Computed values

formula & symmetry & case & functional & remark & result \\
\hline
CaHgSe$_{2}$ & No. 166 & - & SevenNet-l3i5 (machine-learned potential) & doubtful: the cell is unstable against strain in DFT & C$_{11}$ 60.77 GPa; C$_{12}$ 64.52 GPa; C$_{13}$ 41.33 GPa; C$_{33}$ 76.71 GPa; C$_{44}$ -10.25 GPa \\
Mg$_{3}$ZrTi$_{2}$Pd$_{6}$ & No. 71 & - & r2SCAN meta-GGA & - & mean density of states in a window of roughly ±0.4 eV centred on E$_{F}$ 0.723 states/eV per atom \\
Ba$_{6}$HfO$_{8}$ & No. 225 & - & AK13 & - & calculated min. direct gap 4.141 eV \\
AlB$_{2}$N$_{3}$ & No. 156 & at 5 GPa & DFT (PBEsol) & - & lowest zone-center optical phonon frequency (negative if imaginary) 233.8 cm-1; κ$_{l}$,avg (300 K) 147.6 W/m·K; lattice contribution to the thermal conductivity normal to the c axis at room temperature 169.9 W/m·K; c-axis phonon thermal conductivity κ$_{ph}$ at room temperature 102.8 W/m·K; directionally averaged lattice thermal conductivity at room temperature without isotope scattering 159.9 W/m·K \\
Zr$_{2}$VSi$_{2}$Ge & No. 65 & - & r²SCAN+rVV10 & - & mean density of states in a window of roughly ±0.2 eV centred on E$_{F}$ 0.631 states/eV per atom; spin polarization near the Fermi level 23.88 %; largest local spin magnetic moment μ$_{spin}$ 0.876 μB \\
LaIr2 & Fd-3m & - & DFT (PBEsol) & - & formation energy per atom -0.68 eV atom⁻¹ \\
NiAl$_{2}$ & No. 11 & - & rVV10 & - & mean density of states in a window of roughly ±0.2 eV centred on E$_{F}$ 0.479 states/eV per atom \\
NbN & No. 109 & - & DFT (PBEsol) & - & lowest zone-center optical phonon frequency (negative if imaginary) 222.9 cm-1 \\